C at the asymmetric 52.2° grain boundary (3 -4 0)/(2 -11 10) (Σ75) in fcc Cu, lowest arrangement found, 2.09 solute atoms per nm² | r²SCAN (remark: not checked against measurements; may depend on the cell's size) | average segregation energy per solute atom, referenced to the solute's most stable site in bulk Cu (negative = bound) -1.34 eV